Calculations on gaseous Sn(iPr)(NMe2)3⁻ (doublet, anion of: tris(dimethylamido)(isopropyl)tin) with ωB97X-D3(BJ) yield a lowest Hirshfeld group spin population among the N(CH3)2 ligands of 0.02 and a max. Hirshfeld spin on one NMe2 ligand of 0.25.
With ωB97X-D3(BJ), we obtain for gaseous Sn(tBu)(NMe2)2 (name: (tert-butyl)bis(dimethylamido)tin) a lowest Hirshfeld group spin population among the N(CH3)2 ligands of 0.13 and a max. Hirshfeld spin on one NMe2 ligand of 0.14.
Calculations on gaseous Sn(iPr)(NMe2)3⁺ (doublet, cation of: tris(dimethylamido)(isopropyl)tin) with ωB97X-D3(BJ) yield a lowest Hirshfeld group spin population among the N(CH3)2 ligands of 0.00 and a max. Hirshfeld spin on one NMe2 ligand of 0.95.
With ωB97X-D3(BJ), we obtain for gaseous SnCl(NMe2)2 (name: chlorobis(dimethylamido)tin) a lowest Hirshfeld group spin population among the N(CH3)2 ligands of 0.21 and a max. Hirshfeld spin on one NMe2 ligand of 0.31.
Calculations on gaseous TiCp(NMe2)3⁻ (doublet, anion of: (cyclopentadienyl)tris(dimethylamido)titanium) with ωB97X-D3(BJ) yield a lowest Hirshfeld group spin population among the N(CH3)2 ligands of 0.02 and a max. Hirshfeld spin on one NMe2 ligand of 0.04.